Calculated properties

NaNpO2(BO3) (space group P63/mmc) by DFT (r2SCAN) -> net magnetization 0.0 μ_B/atom